{"formula": "RbKCd2As2", "sg": "P-3m1", "xc": "HSE12", "calculated smallest direct gap [eV]": 0.728}